Calculated properties

Pb2PdCl6 (P21/c), (001) surface, 4.0 Å film / DFT-HSE06 / computed energy gap 3.27 eV
SrSnTeO6 (#149), (11-20) surface, thickness t = 8.0 Å / HISS+SOC / computed energy gap 4.30 eV
1T-niobium ditelluride (#164), 2D form, 1L / rVV10 / computed energy gap 0.00 eV; vs experiment: bulk NbTe2 (C2/m): band gap 0 eV (a metal, no gap)
Sc2Zn (#139), (1 0 0) surface, thickness t = 6.5 Å / DFT-r2SCAN / computed energy gap 0.00 eV